In experiments on NaI (Fm-3m), the band gap is 5.9 eV. GLLB-SC gives cubic NaI (Fm-3m, cubic) a calculated band gap of 6.71 eV.
PBE gives rhombohedral Ag₃AsSe₃ (R3c, rhombohedral) (under biaxial strain of +1.5% in the (0001) plane) a calculated band gap of 0.60 eV.